With GFN1-xTB (tight binding), we obtain for Zr2Pt2SSe7 [P3m1] (remark: doubtful: it relaxed to a cell whose proportions differ from the given one's by over 8%) an average DOS within approximately ±0.4 eV of the Fermi level of 0.529 states/eV per atom.
With DFT (r2SCAN), we obtain for VSnTe4 [P3m1] (spins ferromagnetic) an average DOS within approximately ±0.4 eV of the Fermi level of 0.668 states/eV per atom, a spin polarization near E_F of 48.00 % and a largest atomic spin magnetic moment of 1.928 μB.
With DFT (LDA), we obtain for InB5P6 [Amm2] an average DOS within approximately ±0.4 eV of the Fermi level of 0.091 states/eV per atom.
Calculations on YTaSe2Te2 [P-6m2] (on the lattice of YVSe2Te2) with DFT (LDA) yield an average DOS within approximately ±0.4 eV of the Fermi level of 0.732 states/eV per atom.